Relaxed structures from a DFT study of Mn on Ge's site at the perfect screw dislocation in Ge (Fd-3m)

They can include metastable forms and reference structures, such as a clean host or a free molecule. Learned potentials proposed many of the starting structures, and made any amorphous part.

The defect in the dipole's cell (Ge575Mn, net moment 3.1 μB), relaxed in r2SCAN:
576
Lattice="21.2816 -19.7002 2.0054 20.7081 19.7002 -2.014 0 0 16.0607" pbc="T T T"
Ge 30.177 10.243 -0.989
Ge 27.841 9.473 -0.763
Ge 13.867 6.906 -0.661
Ge 13.871 9.365 -0.729
Ge 25.528 6.192 -0.551
Ge 16.186 10.211 -0.588
Ge 23.176 10.285 -0.563
Ge 16.184 12.675 -0.56
Ge 25.488 13.59 -0.604
Ge 18.555 6.14 -0.488
Ge 20.869 6.983 -0.475
Ge 20.858 9.444 -0.523
Ge 23.167 12.748 -0.515
Ge 18.5 13.513 -0.479
Ge 18.588 3.681 -0.339
Ge 18.473 15.972 -0.346
Ge 20.78 16.825 -0.319
Ge 20.714 19.281 -0.063
Ge 16.448 0.379 -0.031
Ge 40.805 0.406 -0.005
Ge 14.19 -0.475 0.051
Ge 5.838 0.471 0.084
Ge 30.095 0.532 0.301
Ge 35.985 3.598 0.323
Ge 25.753 -3.666 0.412
Ge 14.115 -2.94 0.377
Ge 5.716 2.921 0.373
Ge 28.072 -2.822 0.554
Ge 8.048 3.671 0.628
Ge 11.835 -3.878 0.671
Ge 8.047 6.151 0.732
Ge 11.826 -6.298 0.754
Mn 33.736 2.581 0.775
Ge 30.461 -6.965 0.866
Ge 31.369 6.955 0.917
Ge 10.36 9.424 1.007
Ge 31.36 9.42 0.964
Ge 9.473 -6.993 1.091
Ge 10.361 6.955 1.089
Ge 32.777 -6.158 1.217
Ge 29.009 6.268 1.234
Ge 12.696 10.2 1.23
Ge 32.763 -3.673 1.308
Ge 29.001 3.846 1.331
Ge 26.68 10.286 1.294
Ge 7.065 -2.776 1.44
Ge 12.755 2.798 1.405
Ge 15.052 6.108 1.396
Ge 17.362 9.406 1.436
Ge 24.352 9.47 1.427
Ge 26.675 12.756 1.351
Ge 15.002 13.517 1.419
Ge 35.077 -2.863 1.54
Ge 22.044 6.168 1.541
Ge 17.371 6.945 1.491
Ge 24.361 7.009 1.466
Ge 19.679 10.246 1.482
Ge 19.668 12.705 1.523
Ge 21.982 13.547 1.516
Ge 4.75 -3.641 1.563
Ge 26.714 2.916 1.603
Ge 15.073 3.645 1.551
Ge 10.756 -0.569 1.676
Ge 19.764 2.857 1.704
Ge 22.071 3.707 1.683
Ge 21.949 16.005 1.658
Ge 34.941 -0.368 1.794
Ge 26.642 0.452 1.92
Ge 17.541 -0.454 2.038
Ge 24.382 -0.399 2
Ge 2.289 0.439 1.984
Ge 12.972 0.37 1.966
Ge 19.843 0.402 1.985
Ge 37.292 0.406 1.964
Ge 6.975 -0.34 2.115
Ge 20.035 -16.837 2.27
Ge 22.343 -15.986 2.295
Ge 22.237 -3.699 2.306
Ge 17.595 -2.912 2.281
Ge 24.544 -2.846 2.349
Ge 37.219 2.862 2.3
Ge 22.319 -13.526 2.434
Ge 19.954 -7.001 2.443
Ge 15.287 -3.757 2.386
Ge 4.543 3.74 2.386
Ge 17.655 -12.766 2.482
Ge 24.635 -12.686 2.511
Ge 17.648 -10.305 2.535
Ge 24.633 -10.225 2.546
Ge 19.966 -9.461 2.488
Ge 15.3 -6.215 2.529
Ge 22.269 -6.157 2.452
Ge 15.344 -13.639 2.581
Ge 26.955 -6.921 2.62
Ge 10.625 -2.894 2.618
Ge 12.985 -9.502 2.746
Ge 26.95 -9.38 2.685
Ge 12.987 -7.05 2.748
Ge 29.308 -3.65 2.692
Ge 32.455 3.696 2.666
Ge 29.293 -6.123 2.812
Ge 9.203 3.008 2.762
Ge 32.511 6.13 2.89
Ge 9.105 0.597 3.048
Ge 30.097 0.625 2.954
Ge 30.177 10.262 3.032
Ge 33.978 -7.044 3.222
Ge 8.3 -6.133 3.169
Ge 11.551 6.116 3.168
Ge 8.315 -3.657 3.285
Ge 31.618 -2.878 3.345
Ge 30.169 3.037 3.3
Ge 11.555 3.644 3.314
Ge 27.848 7.016 3.3
Ge 13.864 9.403 3.291
Ge 27.846 9.477 3.283
Ge 13.874 6.936 3.36
Ge 16.186 10.229 3.42
Ge 23.174 10.276 3.449
Ge 16.173 12.694 3.443
Ge 25.485 13.576 3.397
Ge 36.264 -3.709 3.548
Ge 18.548 6.131 3.523
Ge 25.526 6.199 3.473
Ge 20.864 6.976 3.536
Ge 20.855 9.436 3.488
Ge 23.166 12.737 3.495
Ge 18.493 13.523 3.534
Ge 3.545 -2.837 3.629
Ge 16.266 2.818 3.618
Ge 25.544 3.74 3.605
Ge 38.582 -2.896 3.677
Ge 23.238 2.893 3.715
Ge 18.578 3.67 3.671
Ge 18.465 15.984 3.668
Ge 20.773 16.83 3.698
Ge 38.524 -0.438 3.914
Ge 27.976 -0.336 3.877
Ge 3.379 -0.393 3.981
Ge 21.006 -0.421 4.025
Ge 16.31 0.371 3.991
Ge 23.289 0.437 3.994
Ge 33.954 0.43 3.987
Ge 40.829 0.407 3.979
Ge 20.691 19.284 3.977
Ge 13.991 -0.491 4.101
Ge 5.638 0.458 4.064
Ge 23.52 -16.807 4.274
Ge 18.845 -16.021 4.308
Ge 18.763 -3.733 4.306
Ge 21.07 -2.878 4.282
Ge 31.758 -0.553 4.294
Ge 18.788 -6.192 4.444
Ge 25.744 -3.641 4.424
Ge 14.112 -2.94 4.391
Ge 5.714 2.921 4.389
Ge 36.039 3.645 4.408
Ge 18.833 -13.563 4.465
Ge 25.808 -13.503 4.521
Ge 21.151 -12.72 4.453
Ge 21.141 -10.259 4.498
Ge 23.46 -9.417 4.538
Ge 16.473 -7.033 4.523
Ge 23.453 -6.954 4.485
Ge 28.058 -2.774 4.54
Ge 14.147 -12.803 4.632
Ge 16.474 -9.494 4.558
Ge 25.773 -6.109 4.581
Ge 11.779 -3.69 4.648
Ge 33.689 2.857 4.574
Ge 28.129 -12.686 4.694
Ge 14.16 -10.344 4.701
Ge 28.129 -10.229 4.709
Ge 7.992 3.859 4.683
Ge 11.781 -6.17 4.755
Ge 8.002 6.279 4.762
Ge 30.466 -6.983 4.888
Ge 31.341 6.989 4.933
Ge 30.458 -9.445 4.963
Ge 10.365 9.429 5.023
Ge 31.346 9.442 4.995
Ge 9.466 -6.971 5.117
Ge 10.357 6.968 5.098
Ge 32.82 -6.288 5.217
Ge 32.829 -3.866 5.288
Ge 29.032 6.161 5.273
Ge 12.693 10.213 5.274
Ge 26.66 10.314 5.308
Ge 7.075 -2.818 5.421
Ge 29.006 3.681 5.395
Ge 15.052 6.092 5.408
Ge 17.362 9.405 5.443
Ge 24.345 9.471 5.445
Ge 26.657 12.77 5.371
Ge 12.767 2.76 5.452
Ge 17.371 6.94 5.504
Ge 24.35 7.011 5.483
Ge 19.682 10.244 5.494
Ge 19.672 12.706 5.531
Ge 15.013 13.492 5.453
Ge 21.99 13.55 5.526
Ge 4.757 -3.663 5.562
Ge 35.105 -2.916 5.573
Ge 26.689 2.922 5.635
Ge 15.084 3.624 5.57
Ge 22.035 6.172 5.557
Ge 9.073 0.55 5.688
Ge 19.755 2.86 5.717
Ge 22.062 3.713 5.697
Ge 21.961 16.011 5.665
Ge 35.18 -0.45 5.887
Ge 26.829 0.472 5.903
Ge 17.537 -0.457 6.004
Ge 6.858 -0.39 5.977
Ge 24.512 -0.39 6.009
Ge 2.285 0.436 6.05
Ge 19.82 0.404 5.974
Ge 37.442 0.384 5.992
Ge 12.855 0.325 6.13
Ge 20.036 -16.839 6.273
Ge 22.346 -15.993 6.302
Ge 22.246 -3.689 6.325
Ge 17.586 -2.911 6.287
Ge 37.263 2.827 6.339
Ge 22.326 -13.534 6.448
Ge 15.282 -3.761 6.405
Ge 24.558 -2.837 6.376
Ge 4.54 3.739 6.397
Ge 17.652 -12.757 6.497
Ge 24.642 -12.692 6.526
Ge 19.966 -9.455 6.506
Ge 19.959 -6.995 6.462
Ge 15.299 -6.219 6.535
Ge 22.275 -6.15 6.47
Ge 15.332 -13.596 6.601
Ge 17.649 -10.297 6.55
Ge 24.633 -10.233 6.56
Ge 26.95 -6.95 6.627
Ge 9.204 2.874 6.628
Ge 12.976 -9.498 6.729
Ge 26.958 -9.417 6.693
Ge 12.978 -7.038 6.712
Ge 29.269 -3.659 6.672
Ge 32.502 3.648 6.742
Ge 29.273 -6.131 6.818
Ge 10.627 -3.022 6.781
Ge 31.722 -0.606 6.934
Ge 32.517 6.121 6.862
Ge 10.726 -0.613 7.064
Ge 30.167 10.266 7.055
Ge 8.279 -6.128 7.196
Ge 31.622 -3.018 7.214
Ge 11.53 6.108 7.175
Ge 33.975 -7.03 7.288
Ge 8.276 -3.659 7.334
Ge 11.514 3.635 7.297
Ge 27.831 7.036 7.275
Ge 13.872 9.362 7.298
Ge 27.834 9.486 7.273
Ge 30.192 2.89 7.405
Ge 13.868 6.904 7.368
Ge 16.189 10.205 7.436
Ge 25.488 13.59 7.427
Ge 18.555 6.144 7.542
Ge 25.521 6.197 7.485
Ge 20.858 9.445 7.507
Ge 23.177 10.286 7.468
Ge 16.189 12.664 7.46
Ge 23.166 12.748 7.516
Ge 18.502 13.509 7.548
Ge 36.276 -3.75 7.574
Ge 3.567 -2.842 7.633
Ge 16.286 2.828 7.646
Ge 25.526 3.74 7.635
Ge 20.871 6.985 7.557
Ge 38.582 -2.906 7.705
Ge 23.223 2.893 7.729
Ge 18.591 3.684 7.693
Ge 18.478 15.968 7.68
Ge 20.784 16.822 7.708
Ge 33.854 0.334 7.851
Ge 38.53 -0.453 7.988
Ge 3.521 -0.393 8.001
Ge 20.981 -0.421 8.014
Ge 27.853 -0.386 8.033
Ge 16.449 0.381 8
Ge 23.282 0.435 7.963
Ge 40.812 0.405 8.023
Ge 20.722 19.277 7.963
Ge 14.191 -0.474 8.082
Ge 5.84 0.468 8.112
Ge 23.513 -16.805 8.297
Ge 18.864 -16.021 8.319
Ge 18.755 -3.727 8.317
Ge 21.061 -2.876 8.293
Ge 30.068 0.556 8.315
Ge 25.751 -3.664 8.441
Ge 14.116 -2.938 8.407
Ge 5.718 2.918 8.4
Ge 36.073 3.623 8.421
Ge 18.837 -13.564 8.474
Ge 25.81 -13.503 8.546
Ge 21.151 -12.721 8.463
Ge 21.142 -10.263 8.51
Ge 16.465 -7.031 8.54
Ge 23.451 -6.961 8.501
Ge 18.78 -6.187 8.458
Ge 16.471 -9.491 8.574
Ge 23.459 -9.421 8.552
Ge 25.771 -6.126 8.593
Ge 28.068 -2.817 8.584
Ge 33.759 2.759 8.571
Ge 14.145 -12.776 8.653
Ge 14.144 -10.308 8.715
Ge 11.836 -3.876 8.703
Ge 8.049 3.669 8.656
Ge 28.123 -12.666 8.761
Ge 28.125 -10.213 8.754
Ge 11.826 -6.296 8.785
Ge 8.046 6.149 8.761
Ge 30.461 -6.972 8.895
Ge 31.354 6.969 8.942
Ge 30.462 -9.439 8.977
Ge 10.359 9.418 9.036
Ge 31.359 9.431 9.004
Ge 9.469 -6.978 9.131
Ge 10.361 6.951 9.118
Ge 32.776 -6.171 9.245
Ge 32.776 -3.693 9.341
Ge 28.999 6.28 9.267
Ge 12.696 10.19 9.259
Ge 26.678 10.291 9.332
Ge 12.755 2.799 9.435
Ge 28.993 3.86 9.357
Ge 15.051 6.109 9.427
Ge 26.673 12.759 9.386
Ge 7.066 -2.779 9.472
Ge 17.37 6.947 9.523
Ge 24.361 7.012 9.504
Ge 17.361 9.407 9.467
Ge 24.351 9.473 9.463
Ge 19.679 10.246 9.513
Ge 15.016 13.47 9.454
Ge 21.981 13.547 9.547
Ge 4.749 -3.642 9.593
Ge 35.11 -2.94 9.589
Ge 26.714 2.921 9.638
Ge 15.073 3.646 9.582
Ge 22.045 6.17 9.576
Ge 19.667 12.704 9.554
Ge 10.756 -0.568 9.707
Ge 19.764 2.86 9.741
Ge 22.072 3.709 9.724
Ge 21.948 16.005 9.689
Ge 34.989 -0.493 9.871
Ge 24.378 -0.398 10.03
Ge 2.294 0.437 10.011
Ge 12.972 0.371 9.997
Ge 19.844 0.404 10.018
Ge 37.307 0.372 10
Ge 26.636 0.455 9.951
Ge 17.542 -0.452 10.069
Ge 6.975 -0.342 10.145
Ge 20.038 -16.84 10.294
Ge 22.344 -15.986 10.32
Ge 22.236 -3.699 10.335
Ge 17.595 -2.911 10.312
Ge 15.287 -3.756 10.417
Ge 24.541 -2.845 10.379
Ge 37.264 2.821 10.371
Ge 4.547 3.738 10.412
Ge 22.32 -13.527 10.464
Ge 17.655 -12.768 10.509
Ge 24.634 -12.687 10.54
Ge 19.964 -9.463 10.517
Ge 19.954 -7.002 10.472
Ge 22.268 -6.158 10.481
Ge 15.333 -13.609 10.605
Ge 17.646 -10.306 10.563
Ge 24.633 -10.226 10.576
Ge 26.954 -6.925 10.649
Ge 15.3 -6.214 10.559
Ge 10.625 -2.894 10.649
Ge 26.949 -9.383 10.715
Ge 29.307 -3.658 10.715
Ge 32.559 3.629 10.717
Ge 12.986 -9.5 10.777
Ge 12.988 -7.049 10.779
Ge 29.291 -6.13 10.839
Ge 9.201 3.008 10.792
Ge 32.551 6.099 10.865
Ge 30.101 0.59 10.953
Ge 9.104 0.598 11.078
Ge 30.185 10.247 11.077
Ge 8.3 -6.132 11.211
Ge 11.549 6.115 11.199
Ge 33.98 -7.057 11.251
Ge 8.315 -3.656 11.323
Ge 30.21 2.997 11.272
Ge 11.553 3.644 11.345
Ge 27.857 7.015 11.342
Ge 13.863 9.401 11.323
Ge 27.848 9.476 11.319
Ge 31.619 -2.901 11.366
Ge 13.873 6.934 11.392
Ge 25.482 13.578 11.431
Ge 25.533 6.198 11.509
Ge 20.853 9.437 11.521
Ge 16.187 10.22 11.459
Ge 23.171 10.279 11.482
Ge 16.177 12.681 11.488
Ge 23.163 12.739 11.528
Ge 36.291 -3.779 11.581
Ge 25.566 3.74 11.65
Ge 18.546 6.133 11.556
Ge 20.863 6.977 11.569
Ge 18.494 13.518 11.569
Ge 38.591 -2.914 11.708
Ge 3.544 -2.838 11.66
Ge 16.263 2.819 11.65
Ge 18.575 3.672 11.704
Ge 18.467 15.978 11.705
Ge 20.774 16.828 11.732
Ge 23.253 2.893 11.755
Ge 27.975 -0.345 11.9
Ge 38.542 -0.455 11.951
Ge 3.379 -0.393 12.012
Ge 16.31 0.371 12.022
Ge 23.294 0.437 12.029
Ge 33.976 0.356 12.001
Ge 40.842 0.4 12.007
Ge 20.693 19.282 12.013
Ge 13.99 -0.49 12.132
Ge 21.009 -0.42 12.057
Ge 5.638 0.457 12.095
Ge 23.526 -16.809 12.299
Ge 18.867 -16.031 12.339
Ge 18.765 -3.732 12.336
Ge 21.071 -2.877 12.312
Ge 31.755 -0.583 12.304
Ge 14.112 -2.94 12.422
Ge 5.713 2.921 12.42
Ge 18.832 -13.57 12.495
Ge 21.148 -12.723 12.483
Ge 21.14 -10.261 12.527
Ge 23.452 -6.956 12.514
Ge 18.789 -6.191 12.474
Ge 25.742 -3.644 12.451
Ge 36.09 3.63 12.45
Ge 25.808 -13.505 12.55
Ge 16.479 -9.493 12.589
Ge 23.458 -9.419 12.568
Ge 16.475 -7.032 12.553
Ge 25.771 -6.112 12.61
Ge 28.058 -2.783 12.563
Ge 33.777 2.778 12.615
Ge 14.17 -12.795 12.669
Ge 28.128 -12.689 12.724
Ge 14.164 -10.338 12.733
Ge 28.128 -10.232 12.738
Ge 11.779 -3.691 12.679
Ge 7.992 3.859 12.714
Ge 11.782 -6.171 12.787
Ge 8.002 6.279 12.793
Ge 30.463 -6.991 12.916
Ge 30.456 -9.451 12.992
Ge 31.39 6.901 12.972
Ge 31.371 9.384 13.023
Ge 10.356 6.968 13.129
Ge 10.363 9.43 13.054
Ge 9.471 -6.98 13.157
Ge 32.818 -6.305 13.244
Ge 32.826 -3.887 13.314
Ge 29.058 6.138 13.3
Ge 12.692 10.213 13.307
Ge 26.661 10.312 13.341
Ge 29.101 3.66 13.428
Ge 15.05 6.093 13.44
Ge 26.658 12.769 13.403
Ge 7.073 -2.816 13.454
Ge 12.764 2.76 13.482
Ge 17.369 6.939 13.539
Ge 24.352 7.01 13.515
Ge 17.361 9.403 13.482
Ge 24.345 9.471 13.475
Ge 19.681 10.244 13.527
Ge 15.009 13.494 13.494
Ge 4.755 -3.661 13.595
Ge 35.121 -2.985 13.582
Ge 15.08 3.624 13.601
Ge 22.036 6.172 13.587
Ge 19.671 12.706 13.566
Ge 21.988 13.551 13.559
Ge 9.072 0.55 13.72
Ge 19.756 2.859 13.747
Ge 26.749 2.915 13.667
Ge 22.064 3.712 13.727
Ge 21.959 16.012 13.7
Ge 35.211 -0.543 13.878
Ge 26.848 0.465 13.938
Ge 17.537 -0.457 14.034
Ge 6.856 -0.388 14.011
Ge 24.523 -0.389 14.04
Ge 19.82 0.402 14.005
Ge 37.445 0.379 14.013
Ge 2.286 0.436 14.083
Ge 12.853 0.324 14.16
Ge 20.059 -16.847 14.302
Ge 22.36 -15.996 14.329
Ge 17.587 -2.913 14.317
Ge 15.281 -3.763 14.435
Ge 22.25 -3.688 14.355
Ge 24.563 -2.838 14.406
Ge 37.296 2.826 14.392
Ge 4.541 3.739 14.429
Ge 22.326 -13.536 14.477
Ge 17.656 -12.761 14.529
Ge 19.968 -9.456 14.536
Ge 19.96 -6.995 14.492
Ge 22.276 -6.15 14.499
Ge 15.34 -13.606 14.64
Ge 24.641 -12.695 14.555
Ge 17.65 -10.299 14.582
Ge 24.631 -10.236 14.59
Ge 15.3 -6.222 14.566
Ge 26.955 -9.423 14.723
Ge 12.978 -7.042 14.743
Ge 26.945 -6.958 14.657
Ge 29.258 -3.675 14.696
Ge 9.202 2.875 14.66
Ge 12.982 -9.504 14.762
Ge 29.266 -6.143 14.847
Ge 10.627 -3.022 14.811
Ge 32.663 3.508 14.841
Ge 31.715 -0.646 14.931
Ge 32.566 6.028 14.926
Ge 10.725 -0.613 15.094
Ge 8.279 -6.129 15.227
Ge 31.606 -3.045 15.232
Ge 11.529 6.11 15.206
Ge 33.972 -7.028 15.321
Ge 11.513 3.636 15.328
Ge 27.845 7.02 15.301
Ge 8.276 -3.659 15.366
Ge 30.27 2.862 15.475
Ge 36.271 -3.743 15.617
Ge 38.579 -2.904 15.739
Ge 3.565 -2.84 15.666
Ge 33.848 0.372 15.682
Ge 16.283 2.826 15.675
Ge 25.546 3.734 15.654
Ge 23.235 2.89 15.751
Ge 3.519 -0.391 16.036
Ge 20.984 -0.421 16.043
Ge 38.52 -0.45 16.02
Ge 23.288 0.432 15.992
Ge 27.869 -0.391 16.07
Ge 23.515 -16.806 16.331
Ge 18.887 -16.028 16.341
Ge 18.756 -3.726 16.347
Ge 21.063 -2.877 16.323
Ge 18.838 -13.569 16.508
Ge 21.152 -12.723 16.493
Ge 21.142 -10.263 16.541
Ge 23.451 -6.962 16.531
Ge 18.781 -6.188 16.488
Ge 25.81 -13.501 16.576
Ge 16.474 -9.493 16.607
Ge 23.459 -9.423 16.582
Ge 16.465 -7.032 16.57
Ge 25.771 -6.128 16.623
Ge 14.16 -12.783 16.698
Ge 14.147 -10.313 16.748
Ge 28.124 -12.665 16.792
Ge 28.126 -10.21 16.785
Ge 30.463 -9.434 17.009
